Relaxed structures from a DFT study of a Ge dangling bond (backed by two Ge and one O) near the interface of HfO2 on Ge(001)

They can include metastable forms and reference structures, such as a clean host or a free molecule. Learned potentials proposed many of the starting structures, and made any amorphous part.

A reaction's end (Ge88H5Hf37O87, net moment 1 μB), relaxed in r2SCAN:
217
Lattice="11.3521 0 0 0 11.3521 0 -0.0988 -0.4446 27.7928" pbc="T T T"
H 0.833 6.428 0.009
O 1.253 7.197 0.432
Ge 8.581 0.258 0.547
Ge 0.436 2.442 0.464
Ge 8.131 5.506 0.55
Ge 5.888 7.986 0.523
Ge 2.673 0.004 0.648
Ge 11.259 8.45 0.571
Ge 5.113 3.213 0.705
Ge 3.333 4.996 0.672
Ge 7.094 9.886 1.687
Ge 9.736 6.965 1.819
Ge 4.205 6.913 1.943
Ge 4.201 1.35 1.974
Ge 10.053 1.455 2.008
Ge 1.481 4.091 1.965
Ge 1.288 9.888 2.012
Ge 6.934 4.08 2.07
Ge 11.269 5.556 3.216
Ge 5.66 11.207 3.238
Ge 2.784 8.414 3.294
Ge 8.431 8.471 3.264
Ge 8.517 2.768 3.389
Ge 11.307 -0.056 3.464
Ge 2.785 2.676 3.47
Ge 5.643 5.616 3.463
Ge 7.08 1.262 4.708
Ge 1.354 6.964 4.673
Ge 4.232 9.833 4.723
Ge 4.218 4.145 4.812
Ge 9.912 4.215 4.787
Ge 7.066 7.073 4.794
Ge 9.864 9.817 4.762
Ge 1.384 1.316 4.899
Ge 5.678 2.708 6.148
Ge 2.77 5.579 6.149
Ge 11.316 8.386 6.127
Ge 11.306 2.775 6.236
Ge 8.496 5.649 6.192
Ge 5.632 8.453 6.205
Ge 2.844 11.231 6.216
Ge 8.464 11.238 6.177
Ge 4.276 1.324 7.615
Ge 9.871 1.32 7.599
Ge 1.4 4.198 7.63
Ge 7.071 4.165 7.56
Ge 4.184 6.998 7.57
Ge 9.923 7.03 7.63
Ge 1.38 9.795 7.567
Ge 7.072 9.851 7.63
Ge 11.314 -0.123 8.97
Ge 2.849 2.765 9.01
Ge 8.489 2.78 9.006
Ge -0.02 5.607 9.044
Ge 5.62 5.573 8.965
Ge 2.772 8.39 9.007
Ge 5.683 -0.085 9.05
Ge 8.52 8.465 9.052
Ge 1.388 1.311 10.337
Ge 7.11 1.361 10.447
Ge 9.939 4.162 10.439
Ge 7.055 6.995 10.356
Ge 4.212 9.812 10.374
Ge 4.239 4.197 10.473
Ge 1.352 7.035 10.498
Ge 9.949 9.878 10.517
Ge 2.786 -0.103 11.734
Ge 0.019 2.686 11.812
Ge 8.506 5.638 11.779
Ge 5.62 8.382 11.766
Ge 8.589 0.034 11.911
Ge 5.686 2.754 11.862
Ge 2.731 5.569 11.884
Ge -0.003 8.468 12.005
Ge 4.137 1.336 13.142
Ge 7.048 9.913 13.076
Ge 7.275 4.075 13.214
Ge 4.178 6.981 13.238
Ge 1.314 4.134 13.295
Ge 9.886 6.987 13.351
Ge 1.481 9.953 13.364
Ge 10.068 1.365 13.452
Ge 5.865 5.651 14.32
Ge 5.499 -0.171 14.434
Ge 10.829 5.104 14.549
Ge 8.189 8.357 14.533
Ge 2.669 2.58 14.639
Ge 3.189 8.749 14.622
Ge 9.153 3.292 14.676
O 6.753 7.231 14.727
Ge 0.33 0.156 14.952
O 4.415 9.982 15.259
H 6.298 0.522 15.557
O 1.578 1.393 15.599
O 3.812 3.126 15.799
H 11.287 5.387 15.966
O 5.803 5.256 16.05
O 2.578 8.497 16.226
O 2.981 5.717 16.273
O 8.037 8.809 16.254
O 8.83 3.003 16.414
O 10.911 10.89 16.387
O 8.451 5.929 16.687
Hf 6.588 7.126 16.872
O -0.033 7.972 17.066
O 4.267 0.576 17.328
O 4.925 8.011 17.262
Hf 4.043 4.456 17.377
Hf 1.84 6.933 17.409
O 8.06 0.544 17.484
O 5.842 3.029 17.473
Hf 7.543 4.187 17.515
Hf 4.027 9.782 17.554
O 2.068 10.609 17.57
Hf 2.368 1.24 17.846
Hf 6.156 1.097 17.919
O 2.278 3.296 17.901
O 0.277 5.679 17.898
Hf 0.232 9.762 18.064
Hf 8.151 9.877 18.114
O 6.101 10.278 18.065
Hf 9.838 6.79 18.202
O 5.899 5.611 18.388
Hf 9.705 1.623 18.495
O 7.645 7.728 18.524
O 0.468 1.222 18.646
O 2.854 5.653 18.796
O 10.515 3.535 18.926
O 1.883 8.329 18.905
O 9.822 10.979 18.89
O 8.075 2.757 19.038
O 8.38 5.269 18.998
O 9.854 8.704 18.952
Hf 1.014 4.251 19.153
O 3.981 9.886 19.584
O 5.745 0.933 19.837
O 2.842 1.086 19.827
O 4.237 3.715 19.811
Hf 6.838 6.453 19.943
O 10.274 6.236 20.119
O 7.719 10.148 20.094
O 0.592 10.241 20.073
Hf 9.193 4.069 20.48
O 5.956 8.151 20.515
Hf 5.746 10.223 20.629
O 10.104 1.606 20.681
O 1.256 2.9 20.748
Hf 2.415 9.088 20.74
Hf 0.887 0.883 20.769
Hf 3.457 5.416 20.77
Hf 4.432 2.072 20.859
O 1.348 5.424 20.89
Hf 9.578 10.18 20.896
O 3.367 7.344 21.291
O 7.919 5.465 21.355
O 5.413 5.765 21.45
O 10.557 4.376 21.946
Hf 10.97 6.637 21.939
O 9.461 8.429 21.887
O 1.983 10.849 22.049
O 8.173 3.053 22.07
O 0.872 8.306 22.087
O 4.145 9.531 22.062
O 5.439 0.286 22.239
O 10.83 -0.233 22.295
O 8.343 0.072 22.281
O 5.398 3.128 22.429
Hf 5.147 7.738 22.399
O 3.239 1.734 22.462
Hf 1.091 3.916 22.513
O 3.132 4.361 22.471
Hf 6.801 4.503 22.723
O 6.714 9.208 22.715
Hf 9.578 1.715 22.758
O 0.312 2.048 23.215
Hf 3.649 -0.13 23.29
O 6.754 6.673 23.394
Hf 0.634 9.831 23.418
O 0.898 5.805 23.458
O 9.611 6.385 23.465
Hf 6.879 -0.188 23.735
Hf 8.365 8.097 23.666
Hf 3.941 3.147 23.934
O 4.572 7.481 24.341
O 2.455 9.802 24.335
O 10.359 8.988 24.4
O 9.509 3.258 24.482
O 8.917 0.842 24.611
O 6.45 1.671 24.633
O 1.888 3.639 24.552
O 7.345 4.48 24.701
O 5.027 10.428 24.658
O 4.853 4.721 24.772
O 3.08 1.346 24.885
O 7.93 9.759 24.881
O 0.216 -0.09 24.988
Hf 1.108 1.722 25.136
Hf 9.365 5.253 25.122
Hf 1.557 5.591 25.343
Hf 6.064 6.275 25.319
O 8.117 6.899 25.483
Hf 9.699 10.529 25.495
Hf 7.984 2.442 25.617
Hf 3.869 9.007 25.562
O 2.284 7.486 25.868
O 11.125 5.57 26.069
O -0.045 2.48 26.615
O 5.292 7.838 26.647
O 2.67 4.792 26.842
H 2.036 7.476 26.817
O 8.59 4.165 26.925
H 5.465 2.416 27.066
O 8.018 1.051 27.151
O 3.385 9.904 27.277
O 9.646 10.159 27.423
O 1.54 0.783 27.59
O 6.653 6.039 27.629

A reaction's end (Ge88H5Hf37O87, net moment 1 μB), relaxed in r2SCAN under constraints:
217
Lattice="11.3521 0 0 0 11.3521 0 -0.0988 -0.4446 27.7928" pbc="T T T"
O 1.361 7.264 0.35
Ge 11.064 8.826 0.403
Ge 0.431 2.494 0.472
Ge 8.193 5.546 0.54
Ge 5.906 7.984 0.494
Ge 2.708 0.065 0.613
Ge 8.702 0.116 0.62
Ge 3.377 5.018 0.615
Ge 5.169 3.242 0.682
Ge 9.804 7.078 1.721
Ge 7.09 9.862 1.703
Ge 1.514 4.144 1.931
Ge 4.229 6.924 1.926
Ge 4.232 1.396 1.956
Ge 10.094 1.469 2.027
Ge 1.289 9.948 1.952
Ge 6.972 4.128 2.059
Ge 11.303 5.636 3.155
Ge 2.777 8.444 3.234
Ge 5.674 11.241 3.225
Ge 8.468 8.478 3.256
Ge 2.804 2.717 3.446
Ge 8.528 2.788 3.373
Ge -0.002 -0.031 3.48
Ge 5.661 5.638 3.458
Ge 7.098 1.284 4.7
Ge 9.938 4.262 4.73
Ge 1.374 7.003 4.654
Ge 4.23 9.854 4.685
Ge 4.235 4.17 4.804
Ge 7.087 7.09 4.783
Ge 9.884 9.842 4.755
Ge 1.416 1.357 4.894
Ge 5.689 2.725 6.14
Ge 2.784 5.608 6.132
Ge -0.022 8.407 6.119
Ge 8.48 -0.091 6.169
Ge 11.318 2.816 6.205
Ge 8.514 5.659 6.172
Ge 5.636 8.475 6.173
Ge 2.859 11.251 6.202
Ge 7.088 4.178 7.549
Ge 4.287 1.336 7.604
Ge 9.887 1.351 7.582
Ge 1.411 4.22 7.61
Ge 4.196 7.023 7.559
Ge 9.935 7.04 7.614
Ge 1.392 9.815 7.559
Ge 7.075 9.869 7.605
Ge 5.628 5.586 8.949
Ge -0.03 -0.103 8.959
Ge 5.684 -0.08 9.035
Ge 2.849 2.776 8.992
Ge 8.498 2.792 9.004
Ge -0.012 5.615 9.029
Ge 2.778 8.407 9.005
Ge 8.519 8.476 9.024
Ge 1.397 1.323 10.335
Ge 7.061 7.01 10.338
Ge 7.105 1.362 10.429
Ge 9.955 4.172 10.437
Ge 4.217 9.828 10.379
Ge 4.236 4.206 10.453
Ge 1.353 7.037 10.487
Ge 9.944 9.884 10.495
Ge 2.791 -0.087 11.748
Ge 0.025 2.683 11.82
Ge 5.677 2.758 11.839
Ge 8.516 5.66 11.759
Ge 5.619 8.379 11.761
Ge 8.569 0.026 11.891
Ge 2.732 5.57 11.878
Ge -0.012 8.463 11.984
Ge 7.042 9.903 13.075
Ge 4.149 1.354 13.167
Ge 7.276 4.085 13.161
Ge 4.183 6.972 13.236
Ge 1.317 4.141 13.311
Ge 1.474 9.929 13.341
Ge 10.039 1.347 13.426
Ge 9.882 6.992 13.359
Ge 5.874 5.63 14.313
Ge 5.494 -0.188 14.441
Ge 8.173 8.348 14.548
Ge 9.121 3.284 14.633
Ge 10.81 5.093 14.552
Ge 3.174 8.729 14.625
Ge 2.618 2.541 14.675
O 6.746 7.209 14.718
Ge 0.26 0.083 14.906
O 4.382 9.981 15.245
O 1.478 1.34 15.532
H 6.305 0.477 15.57
O 5.807 5.189 16.03
H 11.259 5.356 15.976
O 3.556 2.85 16.097
O 2.563 8.451 16.223
O 8.729 2.992 16.347
O 2.968 5.625 16.337
O 7.981 8.792 16.261
O 10.871 10.791 16.335
O 8.435 5.909 16.684
Hf 6.552 7.096 16.87
O -0.022 7.91 17.029
O 4.919 8.029 17.218
O 4.293 0.518 17.328
Hf 1.81 6.895 17.421
O 8.053 0.486 17.485
O 5.774 3.003 17.496
Hf 7.482 4.158 17.489
Hf 3.971 4.398 17.519
O 2.052 10.632 17.535
Hf 3.986 9.781 17.567
Hf 2.395 1.294 17.709
Hf 6.173 1.074 17.944
O 0.233 5.643 17.924
Hf 0.222 9.708 18.038
O 2.18 3.32 18.074
Hf 9.801 6.718 18.203
Hf 8.145 9.81 18.151
O 6.081 10.251 18.183
O 5.824 5.598 18.377
Hf 9.706 1.551 18.499
O 7.588 7.69 18.532
O 0.471 1.198 18.569
O 9.833 10.896 18.838
O 2.796 5.67 18.869
O 1.86 8.323 18.891
O 9.835 8.619 18.864
O 8.019 2.7 18.998
O 10.438 3.471 18.972
O 8.304 5.239 18.988
Hf 0.89 4.256 19.266
O 3.936 9.878 19.584
O 2.855 1.104 19.741
O 5.735 0.946 19.849
O 4.227 3.744 19.828
Hf 6.769 6.419 19.948
O 0.562 10.205 20.063
O 7.732 10.164 20.128
O 10.211 6.142 20.178
Hf 9.052 4.014 20.484
O 5.947 8.143 20.518
O 10.071 1.374 20.607
Hf 5.732 10.219 20.583
Hf 0.968 0.843 20.66
O 1.245 2.862 20.802
Hf 3.402 5.425 20.823
Hf 2.405 9.083 20.754
Hf 4.408 2.072 20.855
Hf 9.575 10.363 20.942
O 1.248 5.433 20.982
O 3.335 7.344 21.332
O 7.831 5.417 21.363
O 5.357 5.769 21.488
O 10.461 3.96 21.919
Hf 10.98 6.728 21.93
O 9.532 8.553 21.908
O 4.166 9.528 22.046
O 2.008 10.829 21.996
O 8.072 3.006 22.085
O 0.886 8.314 22.134
O 5.43 0.295 22.222
O 8.366 0.124 22.34
O 10.891 -0.156 22.356
O 5.357 3.107 22.434
Hf 5.16 7.748 22.415
O 3.221 1.727 22.458
O 3.06 4.36 22.493
Hf 1.028 3.871 22.587
Hf 9.669 1.824 22.735
O 6.747 9.211 22.728
Hf 6.749 4.481 22.796
Hf 3.649 -0.147 23.29
O 0.359 2.034 23.358
O 9.586 6.43 23.395
O 6.79 6.704 23.39
O 0.725 5.737 23.492
Hf 0.597 9.871 23.454
Hf 6.832 -0.175 23.718
Hf 8.396 8.196 23.654
Hf 3.895 3.161 23.925
O 4.589 7.464 24.34
O 2.439 9.821 24.312
O 9.596 3.408 24.449
O 10.331 9.064 24.452
O 9.231 0.983 24.594
O 1.901 3.659 24.601
O 4.978 4.719 24.616
O 5.007 10.411 24.629
O 6.677 1.659 24.698
O 7.433 4.53 24.754
O 3.123 1.366 24.897
O 7.968 9.882 24.89
O 0.283 -0.129 25.114
Hf 9.424 5.363 25.101
Hf 1.15 1.714 25.217
Hf 1.57 5.681 25.348
Hf 6.119 6.303 25.294
O 8.157 6.983 25.479
Hf 8.217 2.472 25.612
Hf 3.747 8.909 25.572
Hf 9.702 10.646 25.586
O 2.271 7.476 25.845
O 11.145 5.676 26.151
O 11.233 2.485 26.632
O 5.302 7.844 26.635
O 2.768 4.801 26.771
O 8.433 0.706 26.965
O 8.679 4.152 26.963
H 5.561 2.402 27.066
H 1.788 7.193 27.349
O 3.402 9.946 27.259
O 1.585 0.883 27.576
O 6.7 6.053 27.609
O 9.793 9.888 27.558
H 0.675 6.169 27.693

A reaction's end (Ge88H5Hf37O87, net moment 1 μB), relaxed in r2SCAN:
217
Lattice="11.3521 0 0 0 11.3521 0 -0.0988 -0.4446 27.7928" pbc="T T T"
Ge 0.412 2.449 0.486
Ge 5.835 7.998 0.54
Ge 2.661 0.016 0.644
Ge 8.537 0.311 0.581
Ge 3.301 5.035 0.611
Ge 8.113 5.55 0.59
O 1.168 6.884 0.586
Ge 0.048 8.309 0.567
Ge 5.088 3.252 0.691
Ge 7.062 9.906 1.676
Ge 9.722 7.038 1.8
Ge 1.473 4.12 1.943
Ge 4.185 1.379 1.956
Ge 10.038 1.467 2.033
Ge 4.172 6.907 1.951
Ge 1.29 9.862 1.971
Ge 6.915 4.089 2.071
Ge 11.243 5.586 3.177
Ge 5.637 11.228 3.224
Ge 2.768 8.42 3.294
Ge 8.4 8.496 3.257
Ge 8.502 2.788 3.398
Ge 11.295 11.265 3.435
Ge 2.767 2.695 3.45
Ge 5.617 5.615 3.464
Ge 7.063 1.274 4.694
Ge 1.333 6.966 4.655
Ge 4.22 9.845 4.705
Ge 4.198 4.145 4.806
Ge 9.906 4.243 4.766
Ge 7.049 7.08 4.774
Ge 9.844 9.821 4.752
Ge 1.371 1.306 4.859
Ge 5.666 2.715 6.143
Ge 2.751 5.587 6.137
Ge 11.302 8.389 6.117
Ge 8.453 -0.098 6.164
Ge 11.295 2.779 6.201
Ge 8.486 5.66 6.183
Ge 5.621 8.463 6.189
Ge 2.835 11.241 6.203
Ge 7.065 4.173 7.542
Ge 4.178 7.003 7.544
Ge 1.373 9.799 7.543
Ge 4.268 1.328 7.599
Ge 9.867 1.332 7.573
Ge 1.385 4.195 7.603
Ge 9.916 7.034 7.616
Ge 7.069 9.858 7.604
Ge 5.684 -0.079 9.037
Ge 11.309 -0.116 8.954
Ge 2.837 2.772 8.996
Ge 8.491 2.791 8.996
Ge -0.025 5.606 9.04
Ge 5.616 5.585 8.955
Ge 2.768 8.393 8.994
Ge 8.517 8.476 9.038
Ge 1.383 1.315 10.314
Ge 7.064 7.004 10.331
Ge 4.224 9.805 10.343
Ge 7.12 1.362 10.423
Ge 4.23 4.204 10.444
Ge 9.939 4.161 10.433
Ge 1.36 7.031 10.482
Ge 9.955 9.877 10.496
Ge 2.793 -0.107 11.709
Ge 0.028 2.682 11.822
Ge 5.677 2.756 11.829
Ge 8.506 5.656 11.778
Ge 5.632 8.386 11.762
Ge 8.6 0.033 11.903
Ge 2.743 5.575 11.891
Ge 0.007 8.467 11.998
Ge 4.147 1.327 13.098
Ge 7.054 9.923 13.061
Ge 7.245 4.089 13.162
Ge 4.199 6.99 13.23
Ge 1.325 4.139 13.294
Ge 1.492 9.963 13.333
Ge 10.066 1.36 13.449
Ge 9.901 6.992 13.352
Ge 5.528 -0.136 14.426
Ge 5.873 5.655 14.356
Ge 8.195 8.369 14.53
Ge 2.696 2.57 14.622
Ge 9.105 3.307 14.62
Ge 10.824 5.091 14.554
Ge 3.215 8.771 14.61
O 6.801 7.206 14.729
Ge 0.373 0.156 14.961
O 4.444 10.009 15.232
H 6.314 0.596 15.521
O 1.607 1.397 15.568
O 3.93 3.078 15.694
H 11.28 5.316 15.985
O 5.875 5.26 16.077
O 3.089 5.595 16.158
O 2.678 8.414 16.202
O 8.04 8.809 16.235
O 8.707 3.037 16.308
O 11.044 10.753 16.365
O 8.53 5.93 16.715
Hf 6.694 7.131 16.909
O 0.194 7.755 16.903
Hf 4.149 4.352 17.332
Hf 1.999 6.764 17.345
O 5.008 7.983 17.285
O 4.373 0.675 17.426
O 5.902 3.025 17.449
O 2.242 10.608 17.389
Hf 4.202 9.791 17.532
O 8.264 0.528 17.554
Hf 7.603 4.203 17.572
O 2.367 3.224 17.825
O 6.207 10.353 17.758
Hf 2.462 1.184 17.896
O 0.382 5.567 17.933
Hf 0.545 9.532 17.894
Hf 6.298 1.122 18.008
Hf 9.978 6.787 18.123
Hf 8.263 9.888 18.128
O 6.052 5.593 18.423
O 9.978 8.84 18.387
O 0.468 1.249 18.633
O 7.734 7.744 18.57
Hf 9.733 1.547 18.693
O 3.045 5.578 18.706
O 2.049 8.232 18.801
O 10.47 3.506 18.946
O 7.999 2.698 19.038
Hf 1.024 4.052 19.119
O 8.537 5.256 19.071
O 9.762 -0.307 19.443
O 4.085 9.852 19.573
O 4.296 3.616 19.801
O 0.918 10.215 19.825
O 5.774 0.848 19.896
O 2.852 1.029 19.863
Hf 6.95 6.464 19.99
O 7.563 10.079 20.04
O 10.394 6.718 20.056
Hf 9.134 3.936 20.561
O 5.979 8.109 20.593
Hf 0.83 0.756 20.715
O 1.42 5.286 20.738
Hf 3.502 5.352 20.695
Hf 2.449 9.055 20.693
O 9.993 1.851 20.831
O 1.206 2.774 20.78
Hf 5.696 10.195 20.794
Hf 4.442 2.012 20.908
Hf 9.171 10.293 21.232
O 3.361 7.273 21.272
O 7.936 5.423 21.418
O 5.434 5.726 21.461
O 10.561 4.538 21.821
Hf 10.883 6.718 21.949
O 0.856 8.339 22.046
O 9.352 8.444 21.972
O 1.946 10.842 22.04
O 4.085 9.481 22.099
O 10.803 -0.205 22.201
O 8.123 3.076 22.219
O 5.371 0.28 22.334
O 8.193 0.19 22.434
O 5.394 3.091 22.447
O 3.126 4.322 22.41
Hf 5.093 7.67 22.408
O 3.217 1.723 22.499
Hf 1.09 3.954 22.466
O 6.697 9.259 22.742
Hf 6.728 4.523 22.798
Hf 9.542 1.805 22.911
O 0.229 2.157 23.279
Hf 3.565 -0.132 23.363
O 0.884 5.832 23.394
O 6.74 6.688 23.424
Hf 0.597 9.843 23.384
O 9.569 6.419 23.527
Hf 8.3 8.103 23.764
Hf 6.699 -0.194 23.939
Hf 3.893 3.148 23.928
O 4.584 7.491 24.361
O 10.318 9.032 24.391
O 2.357 9.844 24.359
O 9.478 3.297 24.54
O 1.89 3.675 24.512
O 4.891 4.754 24.622
O 8.886 0.893 24.743
O 4.934 10.413 24.703
O 6.379 1.699 24.756
O 7.324 4.502 24.789
O 0.165 -0.022 24.931
O 3.03 1.358 24.917
O 7.891 9.791 24.966
Hf 1.07 1.799 25.14
Hf 9.348 5.286 25.176
Hf 1.552 5.712 25.323
Hf 6.029 6.286 25.352
O 8.072 6.931 25.549
Hf 9.697 10.563 25.523
Hf 3.636 8.852 25.614
Hf 7.933 2.492 25.705
O 2.181 7.505 25.725
O 11.107 5.604 26.082
O -0.077 2.506 26.648
O 2.751 4.788 26.745
O 5.195 7.802 26.681
H 11.075 8.233 26.904
O 8.594 4.196 26.988
H 5.45 2.441 27.06
O 7.912 1.154 27.275
O 3.376 9.916 27.294
O 9.626 10.257 27.453
O 1.494 0.778 27.612
H 0.639 5.84 27.738
O 6.616 6.051 27.665

A reaction's end (Ge88H5Hf37O87, net moment 1 μB), relaxed in r2SCAN:
217
Lattice="11.3521 0 0 0 11.3521 0 -0.0988 -0.4446 27.7928" pbc="T T T"
Ge 0.438 2.547 0.471
Ge 8.168 5.556 0.503
Ge 5.915 8.01 0.488
Ge 2.721 0.11 0.583
Ge 10.92 9.008 0.628
Ge 8.669 0.187 0.675
Ge 5.164 3.295 0.681
Ge 3.372 5.063 0.693
Ge 9.772 7.082 1.721
Ge 7.081 9.888 1.727
Ge 4.241 6.979 1.95
Ge 4.235 1.437 1.953
Ge 1.518 4.164 1.969
Ge 1.337 10.029 1.995
Ge 10.106 1.537 2.052
Ge 6.97 4.165 2.07
Ge 11.289 5.653 3.156
Ge 5.66 11.27 3.229
Ge 2.769 8.47 3.273
Ge 8.452 8.486 3.275
Ge 8.527 2.833 3.402
Ge -0.008 0.013 3.511
Ge 2.796 2.726 3.467
Ge 5.655 5.67 3.478
Ge 7.093 1.312 4.71
Ge 1.355 7.019 4.673
Ge 4.226 9.897 4.703
Ge 4.229 4.187 4.815
Ge 9.94 4.306 4.76
Ge 7.079 7.115 4.81
Ge 9.874 9.861 4.765
Ge 1.409 1.385 4.93
Ge 2.77 5.622 6.142
Ge 11.312 8.421 6.134
Ge 2.842 -0.086 6.225
Ge 8.467 -0.073 6.178
Ge 5.682 2.742 6.152
Ge 11.301 2.837 6.226
Ge 8.495 5.677 6.194
Ge 5.618 8.494 6.186
Ge 4.277 1.354 7.617
Ge 9.879 1.363 7.598
Ge 1.401 4.236 7.628
Ge 7.079 4.191 7.567
Ge 4.185 7.035 7.569
Ge 9.916 7.057 7.634
Ge 1.378 9.824 7.574
Ge 7.065 9.883 7.617
Ge 5.67 -0.07 9.044
Ge 11.297 -0.11 8.969
Ge 2.832 2.783 9.004
Ge 8.484 2.796 9.014
Ge -0.029 5.625 9.043
Ge 5.602 5.583 8.958
Ge 2.76 8.409 9.012
Ge 8.497 8.481 9.043
Ge 1.378 1.323 10.338
Ge 7.041 7.004 10.35
Ge 7.093 1.368 10.441
Ge 9.941 4.175 10.449
Ge 4.202 9.832 10.381
Ge 4.222 4.21 10.471
Ge 1.34 7.043 10.498
Ge 9.932 9.886 10.513
Ge 2.772 -0.088 11.747
Ge 0.007 2.679 11.826
Ge 8.497 5.651 11.776
Ge 5.594 8.373 11.761
Ge 8.546 0.021 11.895
Ge 5.662 2.754 11.852
Ge 2.704 5.564 11.882
Ge -0.033 8.453 11.992
Ge 7.021 9.895 13.073
Ge 4.135 1.345 13.173
Ge 7.266 4.067 13.186
Ge 4.159 6.964 13.235
Ge 1.3 4.138 13.32
Ge 1.461 9.921 13.336
Ge 10.018 1.338 13.427
Ge 9.873 6.982 13.372
Ge 5.85 5.619 14.311
Ge 5.474 -0.204 14.441
Ge 8.154 8.338 14.536
Ge 10.793 5.081 14.56
Ge 3.155 8.72 14.624
Ge 2.602 2.531 14.671
Ge 9.12 3.265 14.661
O 6.722 7.203 14.72
Ge 0.245 0.072 14.889
O 4.372 9.96 15.26
O 1.462 1.327 15.534
H 6.289 0.466 15.568
O 5.79 5.187 16.037
H 11.249 5.35 15.98
O 3.518 2.825 16.122
O 2.553 8.447 16.233
O 2.963 5.617 16.347
O 7.964 8.786 16.255
O 10.864 10.779 16.326
O 8.766 2.968 16.395
O 8.425 5.902 16.677
Hf 6.543 7.092 16.861
O -0.032 7.906 17.037
O 4.907 8.01 17.246
O 4.287 0.501 17.312
Hf 1.811 6.891 17.425
O 8.036 0.482 17.465
O 5.773 2.998 17.491
Hf 7.486 4.158 17.482
Hf 3.97 4.396 17.522
O 2.047 10.634 17.543
Hf 3.971 9.766 17.562
Hf 2.399 1.306 17.666
Hf 6.158 1.065 17.918
O 0.235 5.647 17.932
Hf 0.217 9.71 18.019
O 2.183 3.323 18.098
Hf 8.141 9.809 18.13
Hf 9.801 6.724 18.204
O 6.078 10.241 18.194
O 5.829 5.588 18.382
O 0.476 1.199 18.546
Hf 9.697 1.56 18.452
O 7.598 7.684 18.522
O 9.836 10.902 18.79
O 2.796 5.672 18.882
O 1.865 8.324 18.894
O 9.835 8.624 18.885
O 8.026 2.701 18.999
O 10.45 3.465 18.963
O 8.317 5.235 18.977
Hf 0.891 4.265 19.273
O 3.936 9.884 19.586
O 2.866 1.12 19.72
O 5.737 0.952 19.831
O 4.233 3.755 19.84
Hf 6.779 6.42 19.931
O 0.533 10.195 20.062
O 7.752 10.169 20.111
O 10.229 6.128 20.18
Hf 9.062 3.995 20.464
O 5.958 8.148 20.508
Hf 0.97 0.851 20.6
O 10.076 1.366 20.575
Hf 5.749 10.226 20.559
Hf 2.411 9.084 20.745
Hf 4.412 2.075 20.841
O 1.25 2.86 20.812
Hf 3.401 5.424 20.836
Hf 9.612 10.35 20.891
O 1.249 5.43 21
O 7.852 5.418 21.339
O 3.343 7.349 21.329
O 5.365 5.77 21.474
O 10.461 3.895 21.919
Hf 10.991 6.737 21.926
O 9.535 8.543 21.872
O 4.179 9.539 22.046
O 2.02 10.842 21.968
O 8.066 2.993 22.056
O 5.453 0.311 22.207
O 0.898 8.326 22.15
O 10.906 -0.128 22.335
O 8.385 0.121 22.302
O 3.223 1.745 22.446
O 5.352 3.131 22.449
Hf 5.17 7.753 22.393
O 3.055 4.379 22.528
Hf 1.03 3.852 22.599
Hf 9.688 1.815 22.718
O 6.757 9.225 22.716
Hf 6.771 4.484 22.75
Hf 3.66 -0.113 23.244
O 0.359 2.044 23.422
O 9.567 6.421 23.358
O 6.778 6.7 23.374
Hf 0.613 9.908 23.438
O 0.69 5.698 23.5
Hf 8.397 8.204 23.622
Hf 6.898 -0.148 23.68
Hf 3.913 3.175 23.942
O 4.602 7.502 24.332
O 2.461 9.889 24.316
O 9.542 3.37 24.426
O 10.306 9.101 24.372
O 9.188 0.929 24.574
O 5.04 10.452 24.62
O 6.652 1.66 24.688
O 1.914 3.667 24.665
O 7.381 4.535 24.715
O 4.889 4.736 24.748
O 3.148 1.381 24.889
O 7.955 9.867 24.896
Hf 9.363 5.341 25.045
O 0.265 -0.135 25.137
Hf 1.17 1.687 25.259
Hf 6.096 6.311 25.29
Hf 1.525 5.602 25.379
O 8.156 6.978 25.456
Hf 3.884 9.037 25.514
Hf 8.196 2.439 25.61
O 2.276 7.523 25.637
Hf 9.697 10.614 25.598
O 11.071 5.718 26.094
H 1.558 7.956 26.165
O 11.252 2.54 26.623
H 11.137 7.25 26.555
O 5.309 7.889 26.627
O 0.121 8.145 26.842
O 8.638 4.145 26.927
O 2.634 5.003 26.922
O 8.446 0.701 26.962
H 5.539 2.466 27.056
O 3.362 9.962 27.215
O 1.581 0.917 27.546
O 6.674 6.063 27.573
O 9.775 9.923 27.65
